N_O in amorphous Ga-Zn oxide (Ga:Zn = 5:1), 3-fold O site, pre-defect bonds to Ga of 1.79/1.88/1.91 Å by r2SCAN (remark: a learned potential made the glass; not checked against measurements, and a related check on crystals missed; one site in one model) -> transition level ε(1+/1-) measured from the VBM 0.56 eV
intermediate in the gas-phase formation of RhH(PF3)2 and AlH2Cl from RhCl(PF3)2 and AlH3 via ligand exchange, singlet, both breaking and forming bonds present by ωB97X-D3(BJ) -> distance between the Rh and Cl atoms whose bond is broken in the reaction 2.39 Å, Rh-Cl MBO (bond broken on reaction) 0.50, distance between the Al and H atoms whose bond is broken in the reaction 1.78 Å, Al-H MBO (bond broken on reaction) 0.40, Rh–H distance (bond formed in the reaction) 1.69 Å, MBO of the Rh–H bond that forms in the reaction 0.49
ζ-niobia, Mo$_\text{i}$ by r²SCAN with HSE06 band edges (remark: a lower state may be missing; the guest may have taken a host atom's site; an unsure finite-size correction) -> E$_{ZPL}$ (hole capture, initial charge +5) 2.29 eV, relaxation energy E$_{rel}$ (hole capture, initial charge +5) 1.29 eV, photoluminescence linewidth at room temperature for recombination of a valence-band hole with the defect in charge state +5 0.74 eV
hydroxylated hexagonal-phase La$_2$O$_3$ (0001) (OH coverage = 10.0 nm⁻²), reaction O-Hf(NEtMe)3* + H2O → O-Hf(NEtMe)2(OH)* + HNEtMe (co-reactant's ligand exchange; following O-H* + Hf(NEtMe)4 → O-Hf(NEtMe)3* + HNEtMe; the grafted Hf is bonded to one O and one OH of the surface), A = 1.20 nm² per surface cell by RPBE//r²SCAN+rVV10 (remark: not checked against measurements) -> E$_{ads}$ of the unreacted molecule (negative = bound) -0.26 eV, net reaction energy including product desorption, from separated reactants to separated products -1.15 eV, reaction energy from separated reactants to adsorbed products, before desorption -0.46 eV, energy required to desorb the gaseous product -0.70 eV
beta-Ga$_2$O$_3$ (C2/m) containing 3.2×10²¹ germanium atoms per cubic centimeter in place of 8.33% of its gallium atoms, periodically repeated neutral dopants, site with 4 O neighbors and point symmetry m, r2SCAN lattice constants of the pristine host, no SOC by LAK on r²SCAN geometries (remark: the same calculation in HSE06 missed its lab check; another form is close in energy, and other methods may prefer it) -> calculated doping-induced change in the separation of the host-like conduction and valence band edges -0.284 eV
monoclinic hafnium dioxide (space group P2$_1$/c), Co$_\text{i}$, global-minimum configuration found for each charge state by DD-r²SCAN (remark: not checked against measurements) -> transition level ε(3+/2+) measured from the VBM 1.50 eV, shift per unit pressure of the (+3/+2) defect level measured from the valence band edge, E$_T$ − E$_V$ -6 meV/GPa, pressure dependence of the (+3/+2) level depth below E$_C$, d(E$_C$ − E$_T$)/dP 14 meV/GPa
Cl-terminated Si(001)-2×1 (except at the reaction site), reaction Br* + H* → HBr(g) (recombinative desorption) at the two atoms of one dimer (Ge-Br and Ge-H), in-plane supercell area of 2.36 nm² by r²SCAN+rVV10 (remark: this method missed its lab check on barriers) -> activation energy 1.76 eV, reverse energy barrier from the product state before desorption 0.14 eV, overall activation energy (maximum energy increase from any state to any later state, including desorption) 2.28 eV
hafnium monosilicide (HfSi) (space group Pnma), V$_\text{Hf}$ by r2SCAN (remark: this method missed its lab check on diffusion in compounds) -> b-axis migration barrier 3.42 eV, activation energy Q for diffusion ∥ b, defect formation energy plus migration barrier, stoichiometric compound at 300 °C 5.67 eV